Computed values

PBEsol predicts that Hf2Te3 (R-3) has an average DOS within approximately ±0.4 eV of the Fermi level of 0.461 states/eV per atom.
LDA gives TaNbSe$_{8}$ (P422, No. 89) an average DOS within approximately ±0.4 eV of the Fermi level of 0.276 states/eV per atom.
r²SCANh predicts that Cu$_{3}$AgSb$_{4}$S$_{8}$ (Pm, No. 6) has a computed energy gap of 1.56 eV.
HSE06 gives the (100) surface of Hf2Si (I4/mcm) (9.8 Å film) a computed energy gap of 0.00 eV.
SevenNet-l3i5 (machine-learned potential) predicts that F substituting for N (FN) in La$_{3}$ZnN (R$\bar{3}$c, No. 167) (1 in 6) has a substitution energy E$_{sub}$ of -2.73 eV.
r²SCAN-L gives a neutral H interstitial in Mg5Zn3 (P63/mcm) (32-atom cell, from the pure elements) (remark: doubtful: it includes the strain energy of another functional's geometry) an energy of formation of 0.25 eV.
SevenNet-0 (machine-learned potential) gives a neutral Te-on-Pb antisite defect (TePb) in PbCdSn$_{2}$Te$_{4}$ (P2/m, No. 10) (32-atom cell, from the pure elements) an energy of formation of 1.09 eV.
mBEEF gives the neutral Ti self-interstitial (Ti$_{i}$) in Zr$_{2}$TiGeO$_{8}$ (C222, No. 21) (48-atom cell) a cell spin magnetic moment of 2 μ_B and a largest atomic spin magnetic moment of 0.488 μ_B.
GW (G₀W₀@r²SCAN) gives a two-dimensional crystal of In$_{2}$TeSe (P6$_{3}$mc, No. 186) (2 layers) a computed minimum direct band gap of 1.959 eV.
HSE06 gives a neutral As interstitial in YPtAs (P63/mmc) (36-atom cell, from the pure elements) (remark: doubtful: it includes the strain energy of another functional's geometry) an energy of formation of 1.14 eV.
LDA predicts that Ga substituting for Cd (GaCd) in CdSnZn$_{2}$Te$_{4}$ (I$\bar{4}$, No. 82) (1 in 4) (remark: doubtful) has a cell spin magnetic moment of 0.490 μ_B and a largest atomic spin magnetic moment of 0.125 μ_B.
PBEsol gives an In$_{5}$Sn(10$\bar{1}$0) slab (R32, No. 155) (6.6 Å film) a WF of 4.01 eV.
mBEEF gives Sn substituting for Si (SnSi) in Fe$_{4}$IrCoSi$_{2}$ (P$\bar{4}$m2, No. 115) (1 in 8) (remark: doubtful: it includes the strain energy of another functional's geometry) a substitution energy E$_{sub}$ of 1.73 eV.
PBEsol gives a K$_{4}$AgCl$_{5}$(110) slab (I4, No. 79) (13.5 Å film) an E$_{vac}$ − E$_{CBM}$ of 1.70 eV.
r2SCAN gives RbKLi2Se2 (P4mm) a length of lattice vector a of 4.553 Å and a cell parameter along the c axis of 7.404 Å.
r2SCAN predicts that In substituting for Ge (next to 2 Ge, 3 Si, 3 Ti and 2 Zr) in ZrTi3Ge3Si5 (P2) (1 in 9) has a length of lattice vector a of 4.963 Å, a unit-cell parameter b of 8.559 Å, a cell parameter along the c axis of 5.049 Å, an average distance from the impurity site to the 10 nearest atoms of 2.842 Å and a lattice volume change on a per-atom basis of 1.545 %.